DFT results

Compound; Symmetry; System; Theory; Remark; Electron work function [eV]
monoclinic V5Pd (100) surface; C2/m; 8.9 Å thick film; r2SCAN+D3(BJ); -; 4.00
TiMoSe4; C2/m; sheet, 2 layers; HSE03; -; 5.90
TiTaMn; -; (110) surface slab, around 11 angstroms thick, outermost manganese swapped out for vanadium; r²SCAN; -; 4.88
tetragonal Mg6RhAg (100) surface; I4/mmm; 6.8 Å thick film; r2SCAN+SOC; -; 3.87
tetragonal LaAg2Si2 (100) surface; I4/mmm; 4.3 Å thick film; r²SCAN; -; 3.67
orthorhombic SrZnGa2 (001) surface; Cmcm; 10.1 Å thick film; optPBE-vdW; -; 4.07
NiHfAs2; Pnma; (001) surface, 19.4 Å film; r2SCAN+rVV10; -; 4.87
monoclinic AgInSn3 (001) surface; C2/m; 17.4 Å thick film; DFT-LDA; -; 4.33
monoclinic WReS2Se2; Cm; two-dimensional structure, 2 monolayers; rev-vdW-DF2; doubtful; 4.34
Sc6Ag5Sn; -; (001) surface slab, ~7 Å thick ({110} of the parent cubic lattice), outermost Ag replaced by Mg; GGA-PBEsol; -; 4.09
Ti3TaSn2; P-3m1; (10-10) surface, 4.0 Å film; HSE; -; 4.50
tetragonal YCu4Al2 (101) surface; I4/mmm; 4.0 Å thick film; GGA-PBEsol; -; 4.69